## MoSn2S2Se4 in P-3m1, No. 164
DFT-LDA results
density of electronic states g(E) within roughly 0.2 eV on either side of the Fermi level: 0.236 states/eV per atom

## Co2Ni2As3P in Pmm2, No. 25, external pressure of 20 GPa
DFT-LDA results
density of electronic states g(E) within roughly 0.2 eV on either side of the Fermi level: 0.539 states/eV per atom

## NiCo5Pd2 in P3m1, No. 156, (0001) plane strained biaxially by +3%
DFT-LDA results
density of electronic states g(E) within roughly 0.2 eV on either side of the Fermi level: 1.076 states/eV per atom
spin polarisation in the vicinity of the Fermi level: -52.79 %
largest on-site spin moment: 1.710 Bohr magnetons
E(ε) − E(0): 27.47 meV/atom
mean in-plane stress σ_∥ (positive = tensile): 12.08 GPa

## Hg2O in Pn-3m, No. 224, external pressure of 1 GPa
r²SCAN results
remark: doubtful
density of electronic states g(E) within roughly 0.2 eV on either side of the Fermi level: 0.245 states/eV per atom

## MnFePt2Ni4 in Pmmm, No. 47
DFT-LDA results
density of electronic states g(E) within roughly 0.2 eV on either side of the Fermi level: 0.991 states/eV per atom
spin polarisation in the vicinity of the Fermi level: -9.20 %
largest on-site spin moment: 3.134 Bohr magnetons

## Mo6GaAs in Pm-3, No. 200
GGA-PBE results
density of electronic states g(E) within roughly 0.2 eV on either side of the Fermi level: 0.469 states/eV per atom

## WTiC in R3m, No. 160, constrained to the ZrTiC lattice
vdW-DF results
density of electronic states g(E) within roughly 0.2 eV on either side of the Fermi level: 0.679 states/eV per atom
average v_F: 2.450 10⁵ m/s

## Mg3GaP in Pm-3m, No. 221
GGA-PBEsol results
density of electronic states g(E) within roughly 0.2 eV on either side of the Fermi level: 0.532 states/eV per atom
modulus of rigidity (Hill average): 20.34 GPa
Young's modulus E in the Hill approximation: 53.05 GPa
elastic stiffness c11: 93.22 GPa
elastic stiffness c12: 21.10 GPa
elastic stiffness c44: 13.59 GPa

## NaLiMo2O4 in C2/m, No. 12, +1.6% (100) biaxial strain, out-of-plane dimension fixed
GGA-PBEsol results
remark: doubtful
density of electronic states g(E) within roughly 0.2 eV on either side of the Fermi level: 0.121 states/eV per atom

## Bi2SbTe3 in P-3m1, -0.8% biaxial strain in the (0001) plane
r²SCAN results
density of electronic states g(E) within roughly 0.2 eV on either side of the Fermi level: 0.638 states/eV per atom
E(ε) − E(0): 0.938 meV/atom
mean in-plane stress σ_∥ (positive = tensile): -0.278 GPa

## ordered NiSi0.5Ge0.5 in Pmc2_1, No. 26, -0.75% axial strain in the [010] direction
GGA-PBE results
density of electronic states g(E) within roughly 0.2 eV on either side of the Fermi level: 0.298 states/eV per atom
E(ε) − E(0): 0.268 meV/atom
σ (uniaxial, tension positive): -0.917 GPa

## InBSb2 in P3m1, No. 156, external pressure of 1.5 GPa
WC results
density of electronic states g(E) within roughly 0.2 eV on either side of the Fermi level: 0.264 states/eV per atom
average v_F: 5.248 10⁵ m/s